monoclinic CaAsP (Cc) by DFT-r2SCAN → stiffness matrix element C11 126 GPa, stiffness matrix element C12 33.0 GPa, stiffness matrix element C13 26.1 GPa, stiffness matrix element C22 84.6 GPa, stiffness matrix element C23 18.7 GPa, stiffness matrix element C33 68.0 GPa
monoclinic Cs2Y2PuS6 (cesium yttrium plutonium sulfide) (C2/m) by r2SCAN+rVV10 → stiffness matrix element C11 78.6 GPa, stiffness matrix element C12 24.4 GPa, stiffness matrix element C13 17.5 GPa, stiffness matrix element C22 80.1 GPa, stiffness matrix element C23 17.9 GPa, stiffness matrix element C33 61.5 GPa
triclinic Fe2Ti3Nb(PO4)6 (P1) by r2SCAN+U → stiffness matrix element C24 -4.9 GPa, stiffness matrix element C25 -0.5 GPa, stiffness matrix element C26 -30.0 GPa, stiffness matrix element C34 -15.3 GPa, stiffness matrix element C35 -19.3 GPa, stiffness matrix element C36 -5.8 GPa
rhombohedral ZnCr3(SO4)6 (R3) by r2SCAN+U → stiffness matrix element C11 106 GPa, stiffness matrix element C12 22.5 GPa, stiffness matrix element C13 44.1 GPa, stiffness matrix element C33 102 GPa, stiffness matrix element C44 43.6 GPa, stiffness matrix element C14 -7.3 GPa
monoclinic Zr4Zn2S (zirconium zinc sulfide) (C2/m) by DFT-r2SCAN → stiffness matrix element C46 17.8 GPa
potassium electro-sodalite (K4Al3Si3O12) by DFT-r2SCAN → stiffness matrix element C11 92.0 GPa, stiffness matrix element C12 35.8 GPa, stiffness matrix element C44 40.5 GPa
monoclinic Cu2ZnSiTeS3 (Cm) by DFT-r2SCAN → stiffness matrix element C11 139 GPa, stiffness matrix element C12 36.2 GPa, stiffness matrix element C13 61.7 GPa, stiffness matrix element C22 121 GPa, stiffness matrix element C23 63.4 GPa, stiffness matrix element C33 106 GPa
monoclinic MgZrS3 (magnesium zirconium sulfide) (P2_1/m) by DFT-r2SCAN → stiffness matrix element C11 81.5 GPa, stiffness matrix element C12 26.5 GPa, stiffness matrix element C13 38.4 GPa, stiffness matrix element C22 125 GPa, stiffness matrix element C23 22.8 GPa, stiffness matrix element C33 110 GPa
orthorhombic ScPd4Pt intermetallic (Cmmm) by DFT-r2SCAN → stiffness matrix element C11 220 GPa, stiffness matrix element C12 162 GPa, stiffness matrix element C13 153 GPa, stiffness matrix element C22 220 GPa, stiffness matrix element C23 153 GPa, stiffness matrix element C33 227 GPa
Ca2Ir2ZnIn3 (Cm) by DFT-r2SCAN → stiffness matrix element C44 57.9 GPa, stiffness matrix element C55 33.8 GPa, stiffness matrix element C66 30.5 GPa, stiffness matrix element C15 -3.6 GPa, stiffness matrix element C25 -2.0 GPa, stiffness matrix element C35 -7.1 GPa
monoclinic Sc2Mo2C3 (scandium molybdenum carbide) (C2/m) by DFT-r2SCAN → stiffness matrix element C11 290 GPa, stiffness matrix element C12 82.9 GPa, stiffness matrix element C13 140 GPa, stiffness matrix element C22 335 GPa, stiffness matrix element C23 73.6 GPa, stiffness matrix element C33 399 GPa
tetragonal TaRh2Cu intermetallic (P4/mmm) by DFT-r2SCAN → stiffness matrix element C11 360 GPa, stiffness matrix element C12 164 GPa, stiffness matrix element C13 214 GPa, stiffness matrix element C33 361 GPa, stiffness matrix element C44 142 GPa, stiffness matrix element C66 139 GPa
tetragonal Y5Ru4Rh intermetallic (P4/mmm) by DFT-r2SCAN → stiffness matrix element C11 213 GPa, stiffness matrix element C12 72.3 GPa, stiffness matrix element C13 71.0 GPa, stiffness matrix element C33 214 GPa, stiffness matrix element C44 39.3 GPa, stiffness matrix element C66 38.9 GPa
triclinic MgZnNiMnTi4O12 (P1) by r2SCAN+U → stiffness matrix element C11 338 GPa, stiffness matrix element C12 120 GPa, stiffness matrix element C13 148 GPa, stiffness matrix element C22 263 GPa, stiffness matrix element C23 112 GPa, stiffness matrix element C33 337 GPa
monoclinic MnSi2O5 (C2/c) by r2SCAN+U → stiffness matrix element C11 159 GPa, stiffness matrix element C12 119 GPa, stiffness matrix element C13 88.8 GPa, stiffness matrix element C22 420 GPa, stiffness matrix element C23 141 GPa, stiffness matrix element C33 365 GPa
Li2NbO3 (Immm) by DFT-r2SCAN → stiffness matrix element C11 278 GPa, stiffness matrix element C12 57.5 GPa, stiffness matrix element C13 70.9 GPa, stiffness matrix element C22 504 GPa, stiffness matrix element C23 113 GPa, stiffness matrix element C33 182 GPa